PBEsol predicts that Mo6Ge2P (P-62m) (on the lattice of V6Ge2P) has a N(E) within ~0.2 eV of E_F of 0.627 states/eV per atom.